Cr2RuRh (Cm)
functional: r²SCAN
magnetic moment: 0.0 μB per atom